DFT results

compound & space group & system & method & maximum change in position of a host atom [Å] \\
\hline
Ga4NP2Sb & P3m1 & neutral Sb-on-N antisite, 32-atom cell & r²SCAN & 0.483 \\
RbMgIrCl6 & P312 & neutral Mg interstitial, 27-atom cell & r²SCAN & 1.138 \\
As$_{4}$Ga$_{6}$NSb & Cm & neutral gallium self-interstitial, 36-atom supercell & r²SCAN & 1.204 \\
AsGaIn$_{2}$P$_{2}$ & I$\bar{4}$m2 & neutral lithium interstitial, 30-atom supercell & r²SCAN & 0.112 \\
AsS$_{2}$Sc$_{3}$ & Immm & neutral arsenic self-interstitial, 30-atom supercell & r²SCAN & 1.004 \\
La$_{6}$PtS$_{2}$Se$_{3}$ & P$\bar{1}$ & neutral carbon interstitial, 36-atom supercell & r²SCAN & 0.573 \\
Ag2HgSiSe2Te2 & C2 & neutral Ag interstitial, 32-atom cell & r²SCAN & 0.688 \\
Rh$_{3}$SiY$_{2}$ & R$\bar{3}$m & neutral boron interstitial, 24-atom supercell & r²SCAN & 0.609 \\
Sc$_{4}$Sn$_{3}$ & I$\bar{4}$3d & neutral scandium self-interstitial, 28-atom supercell & r²SCAN & 0.250 \\
AgAu$_{9}$In$_{2}$ & P4/mmm & neutral silver self-interstitial, 24-atom supercell & r²SCAN & 1.068 \\
Cu$_{2}$FeSc$_{8}$ & C2/m & neutral scandium self-interstitial, 33-atom supercell & r²SCAN & 1.124 \\
NbCl3Br & C2/m & neutral Xe interstitial, 30-atom cell & r²SCAN+D3(BJ) & 1.138 \\
HgMnO$_{3}$ & R$\bar{3}$ & neutral manganese self-interstitial, 30-atom supercell & r²SCAN & 0.299 \\
CrTe$_{8}$Ti$_{3}$ & R$\bar{3}$m & neutral oxygen interstitial, 24-atom supercell & rVV10 & 1.337 \\
P$_{2}$Se$_{4}$Zr$_{5}$ & C2/m & neutral phosphorus self-interstitial, 33-atom supercell & rVV10 & 0.185 \\
Co$_{3}$MoRh$_{3}$Ta & P$\bar{6}$m2 & neutral hydrogen interstitial, 24-atom supercell & GGA-PBEsol & 0.054 \\
Br$_{2}$CdI$_{2}$Pb & C2/m & neutral copper interstitial, 36-atom supercell & r²SCAN+D3(BJ) & 0.424 \\
CaCoRuSi$_{2}$ & I$\bar{4}$m2 & neutral cobalt self-interstitial, 25-atom supercell & r²SCAN & 0.347 \\
tetragonal CsO$_{2}$ & - & neutral nitrogen interstitial, 24-atom supercell & r²SCAN & 1.442 \\
Al$_{9}$CaSr$_{4}$ & R$\bar{3}$m & neutral calcium self-interstitial, 28-atom supercell & r²SCAN & 3.264 \\
LiO$_{8}$Sb$_{3}$ & P2$_{1}$/c & neutral oxygen self-interstitial, 48-atom supercell & r²SCAN & 0.727 \\
ordered GaAs$_{0.25}$Sb$_{0.75}$ & Cm & neutral antimony self-interstitial, 32-atom supercell & r²SCAN & 2.038 \\
In$_{4}$Pd$_{2}$Sc$_{3}$ & P$\bar{6}$ & neutral palladium on the scandium site, 27-atom supercell & r²SCAN & 0.209 \\
X2-Sc2SiO5 & C2/c & neutral He interstitial, 32-atom cell & r²SCAN & 0.165 \\